PBEsol predicts that a 2D sheet of Mo₂ZrO₈ (+3.2% in-plane uniaxial strain perpendicular to the shortest lattice vector, other dimensions fixed) has an EA of 5.54 eV.
HSE06 gives Ru4GeSi3 (R3) a calculated E_gap of 0.61 eV.
optB88-vdW gives P₂Se₅ (Fdd2) ((100) in-plane biaxial strain of +2.4%) an E(ε) − E(0) of 2.122 meV atom⁻¹ and an average in-plane stress (tensile positive) of 0.447 GPa.
PBEsol gives PdTiSi₂ (Pmc2₁) (-3.6% uniaxial deformation along [001]) a mean atomic volume of 14.3 Å^3/atom.